HSE06 run on KNaTeBr6 (space group P312) finished: theoretical maximum gap around the Fermi energy = 3.276 eV, theoretical E_gap (HOMO-LUMO) = 3.276 eV
B1WC run on orthorhombic AgBiSF2 (space group Cmcm) finished: theoretical maximum gap around the Fermi energy = 3.209 eV, theoretical E_gap (HOMO-LUMO) = 3.209 eV
r²SCAN+SOC run on orthorhombic Pd3Te2 (space group Cmcm), Pt dopant on a Pd site (PtPd) (9-fold site), Pt doping level: 8.33% finished: D(E) averaged from about 0.4 eV below to about 0.4 eV above E_F = 0.528 states/eV per atom
r2SCAN run on tetragonal Zr4TaNb4V3N4 (space group I4mm) finished: atomic volume = 15 Å³ per atom
BEEF-vdW run on orthorhombic CaAuZn2(001) (space group Cmcm), film 10.2 angstroms in thickness (remark: doubtful) finished: D(E) averaged from about 0.2 eV below to about 0.2 eV above E_F = 0.509 states/eV per atom
PBEsol run on Cs2BaCd2O4 (space group C2/m) finished: atomic volume = 22 Å³ per atom
LDA run on Hf4FeSi (space group P4/mcc) (remark: doubtful: it includes the strain energy of another functional's geometry) finished: ΔH_f = -0.4 eV/atom
mBEEF run on hexagonal Hf2Pt3Pd3 (space group P6_3/mmc), neutral missing Hf atom (VHf) (site 1 of 2), 32-atom simulation cell finished: D(E) averaged from about 0.4 eV below to about 0.4 eV above E_F = 0.490 states/eV per atom
r²SCAN+SOC run on MgAgZn2Se4 (space group I-42m), Au substituting for Zn, 1 in 8 finished: D(E) averaged from about 0.4 eV below to about 0.4 eV above E_F = 0.512 states/eV per atom
r2SCAN run on tetragonal Al3N2P (space group I-4m2) finished: theoretical maximum gap around the Fermi energy = 0.484 eV, theoretical E_gap (HOMO-LUMO) = 0.484 eV
r2SCAN run on orthorhombic Sc2Hf3ZrAl6 (space group Imm2) finished: mass per unit volume = 6.433 g/cm³, nearest-neighbor distance averaged over all atoms = 2.955 Å, a-axis lattice constant = 4.265 Å, unit-cell edge length b = 8.311 Å, c-axis lattice parameter = 12.79 Å, mean bond length at the Zr site for 12-fold coordination = 2.990 Å
HSE06 run on cubic Li4V4Os4SnPb3 (space group P-43m) finished: enthalpy of mixing ΔH_mix from the F-43m end members LiVOsSn and LiVOsPb = 0.175 meV per atom
rev-vdW-DF2 run on ZrS (space group P4/nmm), (100) surface, 16.1 Å film finished: vacuum work function = 3.6 eV
PBEsol+DMFT run on orthorhombic ZrNi6Pt2 (space group Immm) finished: long-time d-shell moment in the paramagnet (maximum over sites) = 0.207 Bohr magnetons, largest instantaneous d-shell magnetic moment = 1.038 Bohr magnetons, mass enhancement factor = 1.700
PBEsol run on CoMn2TiO6 (space group R3), Cd substituting for Mn (site 1 of 2), 1 in 8 finished: substitution energy = 2.1 eV
PBEsol run on triclinic Pd2Au4InSn7 (space group P1) finished: ΔH_f = -0.3 eV/atom